First-principles data

zinc blende AlN with Sc on 16.7% of the cation sites, stress-free, one quasi-random Al40Sc8N48 cell
functional: HSE06 on r2SCAN+rVV10 geometries
remark: not checked against measurements
relative energy with respect to the wurtzite phase: 68.3 meV per formula unit